Nb on Hf's site next to interstitial F in monoclinic HfO2 [P21/c] (charge -2, spin 1, about C1 symmetry, nucleus: Hf with 7 O at 2.03 to 2.35 Å and 1 F at 2.27 Å, 3.38 Å from the atom with the most spin) was studied in r2SCAN on HSE06 geometries, where its integrated spin magnetization in the atom's Voronoi volume equals 0.007 electrons.
Within r2SCAN on HSE06 geometries, B on Si's site next to B on Si's site in 3C-SiC [F-43m] (3C polytype, charge -1, spin 1/2, about Cs symmetry, nucleus: Si with 4 C at 1.88 to 1.90 Å, 4.92 Å from the atom with the most spin, mean of 2 alike) is found to have an integrated spin magnetization in the atom's Voronoi volume of 0.010 electrons.